{"formula": "ScRh2Si2", "sg": "I4/mmm", "case": "(100) surface, 7.9 Å film", "xc": "LDA", "surface energy [J/m2]": 2.4}
{"formula": "Hf2Zr3Rh3", "sg": "Immm", "case": "(010) surface, 11.7 Å film", "xc": "PBEsol", "surface energy [J/m2]": 1.6}
{"formula": "Cu5Mg", "sg": "C2/m, #12", "case": "(110) surface plane, 10.0 Å film", "xc": "LDA (VWN)", "remark": "doubtful: it includes the strain energy of another functional's geometry", "surface energy [J/m2]": 1.8}
{"formula": "La2O2Pd", "sg": "I4/mmm, #139", "case": "(100) surface plane, 5.9 Å film", "xc": "r2SCAN", "surface energy [J/m2]": 1.0}
{"formula": "Pt3V", "sg": "P63/mmc, #194", "case": "(0001) surface plane, 8.9 Å film", "xc": "AM05", "remark": "doubtful: it includes the strain energy of another functional's geometry", "surface energy [J/m2]": 2.1}
{"formula": "N4NbZr3", "sg": "R-3m, #166", "case": "(11-20) surface plane, 4.8 Å film", "xc": "PBEsol", "surface energy [J/m2]": 2.8}
{"formula": "Ag", "sg": "Fm-3m", "case": "(311) surface, 12.2 Å film", "xc": "HSE06", "remark": "doubtful: it includes the strain energy of another functional's geometry", "surface energy [J/m2]": 0.9, "measured": "Ag (Fm-3m): mean surface energy 1.12 J/m² (polycrystal)"}
{"formula": "RuZn2Zr3", "sg": "P-3m1, #164", "case": "(10-10) surface plane, 4.0 Å film", "xc": "PBEsol", "surface energy [J/m2]": 1.9}